Calculated properties

| Compound | Symmetry | Case | Method | Remark | Result |
|---|---|---|---|---|---|
| beta-Si3N4 | P63/m | Au on Si's site, net spin 2 μB at charge +1 and 1 μB at charge 0 | HISS | the spin is unsure | generalized coordinate change ΔQ, charge states +1/0 0.95 amu^½ Å; largest single-atom relaxation between charge states +1 and 0 0.09 angstrom |
| amorphous SiO$_{2}$ with an OH density of 4.1 per nm², holding the product of O-H* + MoO$_{2}$Br$_{2}$ → O-MoO$_{2}$Br* + HBr | - | reaction MoO2Br* + H2 → MoHOBr(OH)*, 1.45 nm² supercell | r²SCAN+rVV10 | not checked against measurements; one patch of a glass that a learned potential made; the slab has a lower form | final-state energy with products adsorbed, relative to reactants at infinite separation -0.04 eV |
| MgRuSn4 | I4/mcm | r2SCAN structure | r2SCAN meta-GGA | - | G/A (ballistic) across (001) 0.240 ×10¹⁵ S/m²; G/A (ballistic) across (100) 0.106 ×10¹⁵ S/m²; G/A (ballistic) across (110) 0.115 ×10¹⁵ S/m²; G/A (ballistic) across (101) 0.169 ×10¹⁵ S/m²; G/A (ballistic) across (111) 0.156 ×10¹⁵ S/m² |
| dangling bond of Si3≡Si• type near the Si(001)/HfSiO$_{4}$ interface | - | distance from interface 1 0.7 Å, within Si, upper (001) face adjoining HfSiO$_{4}$ | TASK | one site in one model; one charge is only metastable; the same calculation in HSE06 failed its lab check | Fermi energy relative to the Si VBM at which charge states +1 and 0 are equally stable -0.21 eV |
| gaseous TeCl(OMe) | - | name: chloro(methoxo)tellurium | r²SCAN-D4//ωB97X-D3(BJ) | not checked against measurements | first vertical ionization energy 8.35 eV; adiabatic IE 8.15 eV; vertical electron affinity (VEA) 0.54 eV; electron affinity (adiabatic) 2.08 eV; vertical photodetachment energy of the anion 3.06 eV |
| low-density amorphous structure of InGaZnO$_{4}$ at 5.53 grams per cubic centimetre | - | Ga atom (with a share of the trapped electrons; neighbours O at 1.92, 1.92 and 1.96 Å; nearest metal Zn at 2.51 Å; 1.74 Å from the defect) at an O vacancy (charge 0; the missing O was bonded to 1 In, 2 Ga and 1 Zn; nearest metals Zn at 1.5 Å, Ga at 1.7 Å, Ga at 2.3 Å, In at 2.4 Å and Ga at 3.7 Å) | HSE06 ΔSCF on r²SCAN geometries | not checked against measurements; a learned potential made the glass | gallium 2p core-level binding energy minus its mean value in the film without defects -0.27 eV |
| Ge-doped monoclinic ZrO$_{2}$ (P21/c) with 6.25% of cation sites substituted | - | -1% biaxial strain relative to the polar phase's (111) plane, lowest-energy orientation for this phase, one Zr$_{30}$Ge$_{2}$O$_{64}$ SQS cell | r2SCAN meta-GGA | not checked against measurements; the monoclinic phase is strongly distorted | minimum pseudocubic lattice parameter 5.079 angstrom; intermediate axis length of the pseudocubic unit cell 5.176 angstrom; longest edge of the pseudocubic cell 5.401 angstrom |
| V_O in a-Ga-Zn-O (Ga:Zn = 2:1) | - | 168-atom cell, configuration 8, Fermi energy at the conduction band edge, ½O$_{2}$ reference | HSE06 hybrid DFT | a learned potential made the glass; not checked against measurements; corrected for the glass's own relaxation | combined formation (lowest) and long-range migration energy, E$_{f}$ + E$_{b}$, in the +2 charge state 5.06 eV |
| *MoI$_{3}$ → *MoI$_{2}$ + *I over Mo(111) | - | - | harmonic transition-state theory on r²SCAN+rVV10//rev-vdW-DF2 | the same calculation in rev-vdW-DF2 missed its lab check on barriers | log10 of the forward rate constant in s⁻¹ at 200 °C 7.7; log10 of the forward rate constant in s⁻¹ at 300 °C 8.5; log10 of the forward rate constant in s⁻¹ at 400 °C 9.1; log10 of the reverse rate constant in s⁻¹ at 300 °C, per site at unit coverages 8.4 |
| amorphous HfF$_{4}$ | - | reaction Hf* + F* + HNMe2(g) → Hf(NMe2)* + HF(g) at a top Hf atom (originally bonded to 6 F), 1.39 nm² surface cell | RPBE//r²SCAN+rVV10 | not checked against measurements; one site of one small amorphous model | reaction energy of ligand uptake 1.19 eV |
| O on N's site in a stack of amorphous Al$_{2}$O$_{3}$ between TiN(001) electrodes with 5.2 more O per nm² | - | 4.3 Å deep in the electrode from interface 1, site with 6 Ti nearest neighbours, areal density 8.6×10¹³ cm⁻² | HSE06 hybrid DFT | one site in one model; only its sign was checked against measurements | ΔΦ$_{B}$,n (> 0 when the effective work function increases) -0.05 eV |
| gas-phase reaction RuCp2 + H2 → RuCpH + CpH | - | - | transition-state theory on PBE0-D3(BJ) | not checked against measurements; the saddle lies below the separated products; oxidative addition wasn't searched | decadic logarithm of the rate per molecule (s⁻¹) at T = 200 °C with 100 Pa of the co-reactant -27.5; decadic logarithm of the rate per molecule (s⁻¹) at T = 300 °C with 100 Pa of the co-reactant -20.7; decadic logarithm of the rate per molecule (s⁻¹) at T = 400 °C with 100 Pa of the co-reactant -16.0 |
| P substituting for Ni at the Σ5 (210)[001] symmetric tilt grain boundary in fluorite NiSi2 | - | one solute atom per 1.30 nm² | DFT (PBEsol) | not checked against measurements; a lower, rearranged form isn't counted | impurity segregation energy at the most favourable site with respect to a substitutional lattice site in bulk NiSi$_{2}$ (negative = exothermic) -1.39 eV |
| Si$_{2}$H$_{6}$* → SiH$_{3}$SiH$_{2}$* + H* on Si-precovered Ni/Si-terminated NiSi(111) (2.6 Si/nm²) | - | surface cell area 1.16 nm² | optB88-vdW//rev-vdW-DF2 | the same calculation in rev-vdW-DF2 missed its lab check on clean surfaces' barriers; it binds differently on the clean surface; the clean surface's value is doubtful | difference in gas-referenced transition-state energy between the covered and clean surfaces (covered − clean) 0.21 eV |
| wurtzite Al0.67Sc0.33N with Ga on 8.33% of the cation sites | - | (0001) film at 0% biaxial strain, one quasi-random Al28Sc16Ga4N48 cell, uniform polarization reversal through the layered hexagonal structure | DFT (PBEsol) | not checked against measurements | transition-state energy for polarization switching, relative to the initial polar state 205.7 meV per formula unit; ΔE(reversed − initial), same dopant site occupancy 2.0 meV per formula unit |
| B at the (11-24)[1-100] symmetric tilt grain boundary of hcp Ru | - | 1 solute atom per 0.65 nm² | DFT (PBEsol) | the same calculation in r2SCAN missed its lab check | solute trapping energy at the most stable trap site relative to an interstitial site in bulk Ru, negative if trapped -2.52 eV |